[r²SCAN] Pd₄Au₃Sn [I4/mmm, No. 139]: interband ε2 at 3 eV = 9.6, interband ε2 at 5 eV = 5.7
[r²SCAN] Sc4RuAu3 [P4/mmm]: interband ε2 at 3 eV = 9.0, interband ε2 at 5 eV = 8.8
[r²SCAN] ordered Fe₃Ga₀.₅Al₀.₅ [P4/mmm, No. 123]: interband ε2 at 3 eV = 15, interband ε2 at 5 eV = 6.1
[r²SCAN] YZn₄Si₂ [Cmmm, No. 65]: interband ε2 at 3 eV = 18, interband ε2 at 5 eV = 7.4
[r²SCAN] Ca₂Ni₂Ge [C2/c, No. 15]: interband ε2 at 0.5 eV = 47, interband ε2 at 0.75 eV = 28, interband ε2 at 1 eV = 26, interband ε2 at 1.25 eV = 20, interband ε2 at 1.5 eV = 22, interband ε2 at 2 eV = 15
[r²SCAN] Ca2MgPt3Ge4 [P-4m2]: interband ε2 at 3 eV = 6.1, interband ε2 at 5 eV = 6.6
[r²SCAN] IrPd₂Pt₉ [P4/mmm, No. 123]: interband ε2 at 0.5 eV = 198, interband ε2 at 0.75 eV = 86, interband ε2 at 1 eV = 55, interband ε2 at 1.25 eV = 40, interband ε2 at 1.5 eV = 32, interband ε2 at 2 eV = 22
[r²SCAN] BiPdS [P2₁3, No. 198]: interband ε2 at 0.5 eV = 67, interband ε2 at 0.75 eV = 36, interband ε2 at 1 eV = 21, interband ε2 at 1.25 eV = 14, interband ε2 at 1.5 eV = 22, interband ε2 at 2 eV = 18
[r²SCAN] V₂Ni₅Rh₂ [P1̄, No. 2]: interband ε2 at 0.5 eV = 158, interband ε2 at 0.75 eV = 103, interband ε2 at 1 eV = 69, interband ε2 at 1.25 eV = 53, interband ε2 at 1.5 eV = 45, interband ε2 at 2 eV = 39
[r²SCAN] Sc₃SnN [Cmmm, No. 65]: interband ε2 at 0.5 eV = 30, interband ε2 at 0.75 eV = 19, interband ε2 at 1 eV = 22, interband ε2 at 1.25 eV = 19, interband ε2 at 1.5 eV = 17, interband ε2 at 2 eV = 14
[r²SCAN] La3Pd2Sn4 [C2/m]: interband ε2 at 3 eV = 11, interband ε2 at 5 eV = 8.6
[r2SCAN+rVV10] Y₃SnTe₂ [Immm, No. 71]: interband ε2 at 0.5 eV = 3.6, interband ε2 at 0.75 eV = 1.9, interband ε2 at 1 eV = 3.0, interband ε2 at 1.25 eV = 4.7, interband ε2 at 1.5 eV = 7.1, interband ε2 at 2 eV = 10